Calculations on an O atom (bonded to 1 Ga and 2 Zn; 3.41 Å from the defect) at an O vacancy holding two H (charge +2; as one H on metal and a hydroxyl; the missing O was bonded to 2 Ga and 1 Zn; nearest metals Zn at 1.7 Å, Ga at 1.8 Å, Ga at 3.0 Å, Ga at 3.1 Å and Ga at 3.6 Å) in amorphous gallium zinc oxide with an atomic Ga:Zn ratio of 1:1 with LAK on r2SCAN geometries (remark: such values missed their lab check; a learned potential made the glass; includes a lasting rearrangement of the glass) yield a quadrupole coupling C_Q of ¹⁷O of 4.70 MHz.
Calculations on an O atom (bonded to 3 Ga at 1.83 to 2.00 Å) in amorphous gallium zinc oxide with an atomic Ga:Zn ratio of 5:1 (defect-free, quenched sample 4) with LAK on r2SCAN geometries (remark: such values missed their lab check; a learned potential made the glass; the sign means little, as η is near 1) yield a quadrupole coupling C_Q of ¹⁷O of 4.13 MHz.
With LAK on r2SCAN geometries, we obtain for an O atom (bonded to 3 Ga at 1.87 to 1.99 Å) in amorphous phase of In-Ga-Zn-O with 1:4:1 cation stoichiometry (defect-free, quenched sample 4) (remark: such values missed their lab check; a learned potential made the glass) a quadrupole coupling C_Q of ¹⁷O of 4.55 MHz.
With LAK on r2SCAN geometries, we obtain for an O atom (bonded to 3 In and 1 Ga; 3.59 Å from the defect) at interstitial H (charge +1; as a hydroxyl; nearest metals In at 2.3 Å, Ga at 2.4 Å, Ga at 2.7 Å, In at 3.0 Å and In at 3.2 Å) in amorphous indium gallium oxide with an atomic In:Ga ratio of 2:1 (remark: such values missed their lab check; a learned potential made the glass) a quadrupole coupling C_Q of ¹⁷O of -1.99 MHz.